Computed values

H interstitial in amorphous In-Ga-O (In:Ga = 1:2), EF = E_CBM, μ = ½E(H₂); HSE06 (relaxed in HSE06) (remark: a learned potential made the glass; not checked against measurements); σEf at the most stable site, over samples, q = +1: 0.14 eV; SD over samples of E_f at the most stable site (q = -1, hydride only at q = -1): 0.11 eV
vacant O site in amorphous In–Ga–Zn oxide (In:Ga:Zn = 1:3:6), EF = E_CBM, μ = ½E(O₂); HSE06 (relaxed in HSE06) (remark: a learned potential made the glass; not checked against measurements); σEf at the most stable site, over samples, q = +2: 0.25 eV; σEf at the most stable site, over samples, q = 0: 0.14 eV
interstitial H in amorphous In-Ga oxide (In:Ga = 1:5), Fermi level at the conduction band minimum, against ½H2; HSE06 hybrid DFT (remark: a learned potential made the glass; not checked against measurements); σEf at the most stable site, over samples, q = +1: 0.20 eV; SD over samples of E_f at the most stable site (q = -1, hydride only at q = -1): 0.22 eV
V_O defect in amorphous Ga₂O₃, EF = E_CBM, μ = ½E(O₂); DD-PBE0 (remark: a learned potential made the glass; not checked against measurements); σEf at the most stable site, over samples, q = +2: 0.40 eV; σEf at the most stable site, over samples, q = 0: 0.17 eV
low-density amorphous InGaZnO₄ (5.24 g/cm³) with an O vacancy, EF = E_CBM, μ = ½E(O₂); r2SCAN meta-GGA (remark: a learned potential made the glass; not checked against measurements); σEf at the most stable site, over samples, q = +2: 0.26 eV; σEf at the most stable site, over samples, q = 0: 0.15 eV
H interstitial in amorphous In-Zn-O (In:Zn = 5:1), EF = E_CBM, μ = ½E(H₂); HSE06 (relaxed in HSE06) (remark: a learned potential made the glass; not checked against measurements); σEf at the most stable site, over samples, q = +1: 0.06 eV; SD over samples of E_f at the most stable site (q = -1, hydride only at q = -1): 0.12 eV
vacant O site in amorphous In–Ga–Zn oxide (In:Ga:Zn = 1:4:1), EF = E_CBM, μ = ½E(O₂); HSE06 (relaxed in HSE06) (remark: a learned potential made the glass; not checked against measurements); σEf at the most stable site, over samples, q = +2: 0.34 eV; σEf at the most stable site, over samples, q = 0: 0.27 eV
an O vacancy in amorphous In-Ga-Zn oxide (In:Ga:Zn = 1:3:2), Fermi level at the conduction band minimum, against ½O2; HSE06 hybrid DFT (remark: a learned potential made the glass; not checked against measurements); σEf at the most stable site, over samples, q = +2: 0.26 eV; σEf at the most stable site, over samples, q = 0: 0.23 eV